InSn3 intermetallic (space group No. 139) / r²SCAN / elastic constant (C11) 61.5 GPa / elastic constant (C12) 44.6 GPa / elastic constant (C13) 44.3 GPa / elastic constant (C33) 50.5 GPa / elastic constant (C44) 15.5 GPa / elastic constant (C66) 4.9 GPa
SmCuIn (space group P-62m) / r²SCAN / elastic constant (C11) 123 GPa / elastic constant (C12) 35.0 GPa / elastic constant (C13) 76.7 GPa / elastic constant (C33) 87.5 GPa / elastic constant (C44) 55.1 GPa
BaSrAu2P2 (space group P-3m1) / r²SCAN / states at the Fermi level 0.076 per eV per atom
Ca2Ag2In3 intermetallic (space group No. 12) / r²SCAN / nearest neighbours (Ag–In) 2.81 Å / nearest neighbours (Ca–Ag) 3.15 Å